Computed values

## a-InGaZnO<sub>4</sub> (low density, 5.53 g/cc), Ga atom (bonded to 4 O; 3.01 Å from the defect) at interstitial H (charge -1; as a hydroxyl; nearest metals Zn at 2.5 Å, Ga at 2.6 Å, In at 2.7 Å, Zn at 2.8 Å and Ga at 3.0 Å)
HSE06 on r2SCAN geometries results
remark: such values missed their lab check; a learned potential made the glass; the structure isn't a minimum in HSE06; metals trap two of the electrons, and in HSE06 such forms are almost never as stable as charge +1; includes a lasting rearrangement of the glass; the sign means little, as η is near 1
⁷¹Ga quadrupole coupling C_Q (eQV_zz/h): -16.6 MHz